Calculated properties

[r²SCAN] RhNiCu2 [Pmm2]: volume = 12.0 Å³/atom
[r²SCAN] Zr2PtSe3STe2 [Cm] (remark: doubtful: it includes the strain energy of another functional's geometry): energy of formation = -1.01 eV/atom